Simulation summary

formula  space group  theory  density of states at the Fermi level [per eV per atom]
Ir5PdAl6  Cmmm  r2SCAN  0.29